* the coincidence interface of IrAl(110) with O-terminated α-quartz SiO2(0001), matched at 10:6 surface cells, rotated by 0°, SiO2 strained by 1.4% and -0.6%: r²SCAN (remark: an idealized interface; a lower structure may exist; the partner has distorted) minimum Al-O separation across the interface 1.70 Å, minimum Al-Si separation across the interface 3.00 Å, minimum Ir-O separation across the interface 3.05 Å, minimum Ir-Si separation across the interface 4.02 Å
* a bilayer of WSSe (S-W-Se from the bottom) on MoSSe (S-Mo-Se from the bottom) in AbA BaB stacking, sites lettered from the bottom, anions in capitals, strained to a common lattice: LDA (remark: not checked against measurements) interlayer distance between facing atomic planes 3.002 Å, potential step ΔV (upper minus lower vacuum) 1355.3 mV, wavenumber of the rigid-layer shear mode 20.4 cm⁻¹, wavenumber of the rigid-layer breathing mode 32.6 cm⁻¹
* the aqueous oxidation of the Ga-As bond of Ga(OH)2(H2O)-AsH2 (a cluster model of GaAs) by H2O2, 3 further explicit waters, etchant at 1 mol/L, multistep oxidation: LC-ωPBE-D3(BJ)/SMD//B3LYP-D4 (remark: this method missed its lab check; includes the metal's uptake of water; the metal may hold too few waters) G_rel of the reactant complex (RC) at 25 °C, with the infinitely separated reactants set to zero -3.2 kJ/mol, Gibbs energy of the first transition state relative to the separated reactants (As-O forms, O-O breaks and 2 H transfers, 25 °C) 132.2 kJ/mol, Gibbs energy of the first intermediate relative to the separated reactants (with the bond whole and no new group other than water on the metal after the oxidant has split, 25 °C) -263.2 kJ/mol, Gibbs energy ΔG at 25 °C of transition state 2 (2 hydrogen transfers) referenced to infinitely separated reactants -264.0 kJ/mol, Gibbs energy of the second intermediate relative to the separated reactants (with the bond whole and no new group other than water on the metal after the oxidant has split, 25 °C) -287.8 kJ/mol, Gibbs energy of the third transition state relative to the separated reactants (Ga-O forms and Ga-As breaks, 25 °C) -261.8 kJ/mol
* gas-phase reaction GaH2(NEt2) → GaH + HNEt2: transition-state theory on ωB97M-V//PBE0-D3(BJ) (remark: not checked against measurements) decadic logarithm of k∞ in s⁻¹ at a temperature of 200 °C -14.2, decadic logarithm of k∞ in s⁻¹ at a temperature of 300 °C -9.3, decadic logarithm of k∞ in s⁻¹ at a temperature of 400 °C -5.9
* amorphous In-Ga-Zn oxide (In:Ga:Zn = 3:1:2), In atom (bonded to 5 O at 2.00 to 2.33 Å), defect-free, quenched sample 7: LAK on r2SCAN geometries (remark: such values missed their lab check, which had only other elements; a learned potential made the glass) quadrupole coupling constant C_Q of ¹¹⁵In -307 MHz
* Ca2 Mg1 Pd2 [Immm], r2SCAN structure, axes a < b < c: PBEsol + Boltzmann transport with a constant mean free path (remark: the same calculation in r2SCAN missed its lab check; the mean Hall coefficient's sign depends on the scattering that is assumed) ordinary low-field Hall coefficient RH for B ∥ a at 295 K (negative for electrons) 1.27 ×10⁻¹⁰ m³/C, ordinary RH at 295 K (H ∥ b, low-field limit, negative if electron-like) 1.25 ×10⁻¹⁰ m³/C, normal Hall coefficient at 295 K in a weak magnetic field parallel to c (negative for n-type conduction) 0.191 ×10⁻¹⁰ m³/C, ordinary RH at 295 K (low-field limit, directional average, negative if electron-like) 0.902 ×10⁻¹⁰ m³/C
* dissociative ionization of gas-phase RuFCl2 by electron impact to give RuCl2⁺ + F + 2e⁻: CCSD(T)//ωB97X-D3(BJ) (remark: not checked against measurements) thermochemical threshold Eth(0 K) 13.04 eV
* reaction TiCl2* + H* → TiCl* + HCl* on the N/Ti-terminated TiN(100) surface: harmonic transition-state theory on rev-vdW-DF2 (remark: this method missed its lab check on barriers; the saddle is only one stage's, and another may be higher; freeing the products takes more than this barrier; DFT didn't follow the whole path; a reactant or product has no intact minimum) log10 of the forward reaction rate per site in s⁻¹ at unit coverages and 200 °C -15.0, log10 of the forward reaction rate per site in s⁻¹ at unit coverages and 300 °C -9.8, log10 of the forward reaction rate per site in s⁻¹ at unit coverages and 400 °C -6.2
* alpha-quartz SiO2 [P3221], interstitial O, net spin 1 μB at charge -1 and 0 μB at charge -2, in a metastable form at charge -2: HISS (remark: such values missed their lab check) photoluminescence linewidth at 0 K for recombination of a conduction-band electron with the defect in charge state -1 0.74 eV, emission FWHM at 0 K for hole capture in charge state -2 0.67 eV
* Ta2Si [I4/mcm], interstitial Si: r²SCAN (remark: a host atom left its site as it relaxed) relaxation volume in a 192-site supercell 17.6 Å^3, distance from the point-defect atom to the closest tantalum atom 2.24 Å, Bader charge of the Si defect atom -0.48 e
* AlHI* → AlH* + I* on Al/Ir-terminated IrAl(110): RPBE//rev-vdW-DF2 (remark: a bond is so stretched that an adsorbate may be little more than its pieces; the barrier may be far too high, as the path may not begin at the reactant's lowest pose; DFT didn't follow the whole path; the saddle is mainly another motion than the bond's breaking) forward barrier Ea,fwd, referenced to the adsorbed reactant 1.01 eV
* interstitial H in amorphous InGaZnO4 of low density (5.53 g/cm³): HISS (remark: a learned potential made the glass; not checked against measurements) standard deviation over sites of the (+1/-1) transition level (only hydride configurations counted for charge -1) 0.22 eV
* single Sn_Ir defect on a site 0.7 Å under the stepped (211) surface of Ir: rev-vdW-DF2 height h of Sn above the top atoms of the bare surface -0.04 Å, Sn off-centering distance 0.72 Å, shortest d(Sn–Ir) 2.76 Å, Bader charge of the tin atom 0.79 e, largest atomic displacement in the host lattice 0.06 Å
* amorphous SrTiO3 network, reaction Ti-O + H2O → Ti-OH + H-O of one molecule with one Ti-O bond, at one 1.78 Å bond picked as typical, with the attacked Ti bonded to 4 O, and the leaving O to 1 Ti and 3 Sr at angles of 99°, 108° and 133° to the bond, with the molecule beside it, before it reacts: r2SCAN+rVV10 (remark: a learned potential made the glass; other bonds change too) attacked-Ti Bader charge 2.15 e, Bader charge of the leaving oxygen -1.26 e, net atomic charge of the molecule's O from Bader analysis -1.37 e, Bader charge q(H) of the transferred atom 0.64 e
* single gas-phase pair of neutral Ar and Pb atoms, lowest electronic state found, spin-unrestricted: scalar-relativistic Hartree-Fock (remark: unlike r2SCAN's) net number of unpaired electrons at 0.45 Å 4
* monoclinic HfO2 [P21/c], molybdenum interstitial, net spin 0 μB at charge +6 and 1 μB at charge +5: DD-r2SCAN (remark: an unsure charge correction; the host itself traps this carrier about as well) transition level (6+/5+) above Ev 0.60 eV, transition level (6+/5+) below Ec 5.98 eV
* RuCl4/SiH2Cl2 thermal ALD process for RuSi on Ru/Si-terminated RuSi(110) (CsCl structure), doses: 10 Pa for 2 s then 100 Pa for 10 s, with 5 s purges: a mean-field microkinetic model on r2SCAN+rVV10//rev-vdW-DF2 (worse than guessing on published processes) (remark: this model missed its lab check; growth from the precursor alone may be false; some by-products' volatility is assumed; the precursor may be bound too weakly, as this method favours another spin; self-limited growth, off the film's composition) net Ru GPC at 100 °C 2.1 atoms/nm², net Si GPC at 100 °C 3.2 atoms/nm², net Ru GPC at 200 °C 7.3 atoms/nm², net Si GPC at 200 °C 11 atoms/nm²
* MoSi2(112) surface reaction MoF6* → MoF5* + F* (tetragonal structure, Si-terminated slab, 9.7 at./nm² of preadsorbed F), 1.24 nm² cell: rev-vdW-DF2 (remark: this method puts whole depositions too far uphill; the surface itself rearranges; the layer rearranges into a higher form than its reference, and a lower one may exist; an adsorbed state may be short-lived; it may split as it lands; may include a further rebuilding of the surface) ΔE_rxn (species adsorbed separately) 0.14 eV
* beta-Ga2O3 [C2/m], Cl on O's site, threefold (two octahedral Ga neighbors) O site, charge +1: r²SCAN Cl off-site displacement Δr 0.36 Å
* gaseous BF2Cl, name: chlorodifluoroborane: B2GP-PLYP-D3(BJ)//ωB97X-D3(BJ) vertical IE 12.87 eV, IP_ad 12.43 eV
* CO2(ads) on NiAl(110) with Al/Ni termination: r2SCAN+rVV10//rev-vdW-DF2 (remark: the same calculation in rev-vdW-DF2 missed its lab check on binding energies) harmonic-oscillator adsorption free energy at 10 Pa, 200 °C 0.28 eV, harmonic-oscillator adsorption free energy at 10 Pa, 300 °C 0.53 eV, harmonic-oscillator adsorption free energy at 10 Pa, 400 °C 0.77 eV
* W((CH3)3CN) adsorbed on Si-terminated tetragonal WSi2(112): r2SCAN+rVV10//rev-vdW-DF2 (remark: the same calculation in rev-vdW-DF2 missed its lab check) formation energy taking W(s), CH4(g), NH3(g) and H2(g) as the reference states 2.67 eV
* CCCC* dissociation into CCC* and C* on the Si-terminated TaSi2(10-12) surface: rev-vdW-DF2 (remark: not checked against measurements; the surface itself rearranges) ΔE_rxn (species adsorbed separately) 0.56 eV
* O vacancy with 2 added H atoms near the amorphous Al2O3/amorphous InGaZnO4 interface, 1.4 Å into the amorphous Al2O3 from interface 2: HSE06 (remark: one site in one model) spin-only total magnetic moment of the supercell, charge state 0 0.00 μ_B